Calculated properties

At the PBE level, the (11-20) face of MoSi3C4 (P3m1) (7.8 Å film) shows an average nearest-neighbor distance of 1.862 angstrom, a film thickness measured between the outermost atomic centers of 6.537 angstrom and a smallest interatomic separation of 1.767 angstrom.

According to PBEsol, the (110) face of AlInN2 (I-42d) (6.6 Å film) has an average nearest-neighbor distance of 1.903 angstrom, a film thickness measured between the outermost atomic centers of 5.329 angstrom and a smallest interatomic separation of 1.800 angstrom.

According to PBE, the (010) face of WHfO4 (Pmn21) (9.8 Å film) has an average nearest-neighbor distance of 1.974 angstrom, a film thickness measured between the outermost atomic centers of 9.488 angstrom and a smallest interatomic separation of 1.951 angstrom.

According to PBEsol, the (100) face of Al6Co (I4/mmm) (5.6 Å film) has an average nearest-neighbor distance of 2.572 angstrom, a film thickness measured between the outermost atomic centers of 5.595 angstrom and a smallest interatomic separation of 2.395 angstrom.

According to r²SCAN, the (010) surface of Ta2W2Mo (Cm) (9.0 Å film) has an average nearest-neighbor distance of 2.691 angstrom, a film thickness measured between the outermost atomic centers of 6.841 angstrom and a smallest interatomic separation of 2.650 angstrom.

At the PBE level, the (11-20) surface of CdSnP2 (R3m) (6.3 Å film) shows an average nearest-neighbor distance of 2.503 angstrom, a film thickness measured between the outermost atomic centers of 4.891 angstrom and a smallest interatomic separation of 2.432 angstrom.

At the r2SCAN+D3(BJ) level, a sheet of In3Se2S (Cm) (2 layers) shows an average nearest-neighbor distance of 2.594 angstrom, a vertical height h between the lowest and highest atoms of 13.76 angstrom and a mean layer spacing of 8.360 angstrom.

According to PBEsol, the (111) face of Bi3Sr (Pm-3m) (14.4 Å film) has an average nearest-neighbor distance of 3.437 angstrom, a film thickness measured between the outermost atomic centers of 11.45 angstrom and a smallest interatomic separation of 3.398 angstrom.

According to r2SCAN+D3(BJ), a sheet of BiSbTe3 (C2/m) (2 layers) has an average nearest-neighbor distance of 3.040 angstrom, a vertical height h between the lowest and highest atoms of 17.95 angstrom and a mean layer spacing of 10.46 angstrom.

According to PBE, the (010) surface of HfZrO4 (Pmmn) (5.4 Å film) has an average nearest-neighbor distance of 2.064 angstrom, a film thickness measured between the outermost atomic centers of 3.952 angstrom and a smallest interatomic separation of 2.027 angstrom.

At the PBEsol level, the (100) face of ZrCo2Si2 (I4/mmm) (7.4 Å film) shows an average nearest-neighbor distance of 2.327 angstrom, a film thickness measured between the outermost atomic centers of 5.865 angstrom and a smallest interatomic separation of 2.193 angstrom.

According to PBEsol, the (110) face of Heusler SnCo2Ti (6.4 Å film) has an average nearest-neighbor distance of 2.486 angstrom, a film thickness measured between the outermost atomic centers of 4.694 angstrom and a smallest interatomic separation of 2.413 angstrom.

According to PBEsol, the (100) face of t-HfO2 (3.6 Å film) (remark: doubtful) has an average nearest-neighbor distance of 1.969 angstrom and a smallest interatomic separation of 1.969 angstrom.

According to PBEsol, the (100) face of PtCo2Ir (I-4m2) (5.5 Å film) has an average nearest-neighbor distance of 2.531 angstrom, a film thickness measured between the outermost atomic centers of 3.642 angstrom and a smallest interatomic separation of 2.470 angstrom.

At the PBE level, the (100) face of SnCu2Ag (Ama2) (4.4 Å film) shows an average nearest-neighbor distance of 2.653 angstrom, a film thickness measured between the outermost atomic centers of 2.549 angstrom and a smallest interatomic separation of 2.515 angstrom.

According to PBE, the (11-20) face of Ga2NAs (R3m) (3.6 Å film) has an average nearest-neighbor distance of 2.011 angstrom, a film thickness measured between the outermost atomic centers of 2.865 angstrom and a smallest interatomic separation of 1.873 angstrom.

At the PBE level, the (110) face of Sn2Ni2TiHf (Pmn21) (3.8 Å film) shows an average nearest-neighbor distance of 2.424 angstrom, a film thickness measured between the outermost atomic centers of 2.341 angstrom and a smallest interatomic separation of 2.250 angstrom.

At the PBEsol level, the (100) surface of Cd5S2Se2Te (Imm2) (4.3 Å film) shows an average nearest-neighbor distance of 2.522 angstrom, a film thickness measured between the outermost atomic centers of 3.265 angstrom and a smallest interatomic separation of 2.448 angstrom.

According to PBEsol, the (010) surface of LiTaO3 (Cmcm) (15.0 Å film) has an average nearest-neighbor distance of 1.878 angstrom, a film thickness measured between the outermost atomic centers of 13.54 angstrom and a smallest interatomic separation of 1.784 angstrom.

At the r²SCAN level, the (010) face of Zn2Hg2CdTe5 (Imm2) (8.9 Å film) shows an average nearest-neighbor distance of 2.696 angstrom, a film thickness measured between the outermost atomic centers of 7.604 angstrom and a smallest interatomic separation of 2.595 angstrom.

At the PBE level, the (11-20) face of Al2InAsSb2 (P3m1) (8.7 Å film) shows an average nearest-neighbor distance of 2.624 angstrom, a film thickness measured between the outermost atomic centers of 7.784 angstrom and a smallest interatomic separation of 2.481 angstrom.

At the PBEsol level, the (110) face of MnTi2Ca2O8 (C2/m) (15.6 Å film) shows an average nearest-neighbor distance of 1.927 angstrom, a film thickness measured between the outermost atomic centers of 14.32 angstrom and a smallest interatomic separation of 1.728 angstrom.

At the PBEsol level, the (110) surface of Heusler VMn2Al (Fm-3m) (4.1 Å film) (remark: doubtful) shows an average nearest-neighbor distance of 2.369 angstrom, a film thickness measured between the outermost atomic centers of 2.719 angstrom and a smallest interatomic separation of 2.319 angstrom.

At the PBEsol level, the (100) face of orthorhombic PtSi (Pnma) (5.6 Å film) shows an average nearest-neighbor distance of 2.368 angstrom, a film thickness measured between the outermost atomic centers of 4.523 angstrom and a smallest interatomic separation of 2.354 angstrom.

According to PBE, the (110) face of Al3Pt2Nb (Pmc21) (3.7 Å film) has an average nearest-neighbor distance of 2.545 angstrom, a film thickness measured between the outermost atomic centers of 2.370 angstrom and a smallest interatomic separation of 2.447 angstrom.

According to PBEsol, the (001) face of InYN2 (I41/amd) (4.6 Å film) has an average nearest-neighbor distance of 2.251 angstrom, a film thickness measured between the outermost atomic centers of 2.420 angstrom and a smallest interatomic separation of 2.235 angstrom.

According to PBE, the (100) face of Cd2HgSeTe2 (I-4m2) (4.6 Å film) has an average nearest-neighbor distance of 2.708 angstrom, a film thickness measured between the outermost atomic centers of 3.172 angstrom and a smallest interatomic separation of 2.597 angstrom.

According to PBEsol, the (0001) face of Au3La (P63/mmc) (7.1 Å film) has an average nearest-neighbor distance of 2.924 angstrom, a film thickness measured between the outermost atomic centers of 4.627 angstrom and a smallest interatomic separation of 2.885 angstrom.

At the PBE level, a sheet of Y2C2IBr shows an average nearest-neighbor distance of 2.221 angstrom, a vertical height h between the lowest and highest atoms of 7.100 angstrom, a unit-cell edge length a of 3.853 angstrom, a b-axis lattice constant of 7.154 angstrom, an average distance d_avg from Br to the 3 nearest atoms of 2.953 angstrom and an average distance d_avg from I to the 3 nearest atoms of 3.150 angstrom.

According to PBEsol, a (100) film of TiSi2 (about 7 Å thick, with Ta for the outermost Ti) has an average nearest-neighbor distance of 2.463 angstrom, a vertical height h between the lowest and highest atoms of 5.797 angstrom and a nearest-neighbour separation between a substitutional atom and the host film of 2.478 angstrom.

At the r²SCAN level, the (110) surface of chalcopyrite AgInSe2 (I-42d) (4.3 Å film) shows an average nearest-neighbor distance of 2.541 angstrom, a film thickness measured between the outermost atomic centers of 3.200 angstrom and a smallest interatomic separation of 2.536 angstrom.

At the PBE level, the (100) surface of D023 TiAl3 (I4/mmm) (3.9 Å film) shows an average nearest-neighbor distance of 2.694 angstrom, a film thickness measured between the outermost atomic centers of 2.659 angstrom and a smallest interatomic separation of 2.650 angstrom.